According to HSE06+D3(BJ), an O dangling bond (backed by two Hf) with F in place of the O near the interface of amorphous HfO2 on monolayer WS2 (1.4 angstroms inside the HfO2 (amorphous) from interface 2) (remark: one site in one model; not checked against measurements) has a passivation reaction energy (negative if exothermic) exchanging atoms with F2 molecules and O2 molecules (Fermi level at mid-gap of monolayer WS2) of -2.48 eV.

At the r2SCAN+rVV10 level, an O dangling bond (backed by one Si) with F in place of the O near the interface of amorphous SiO2 on monolayer MoS2 (0.5 Å into the amorphous SiO2 from interface 1) (remark: one site in one model; not checked against measurements) shows a passivation reaction energy (negative if exothermic) exchanging atoms with F2 molecules and O2 molecules (Fermi level at mid-gap of monolayer MoS2) of -3.13 eV.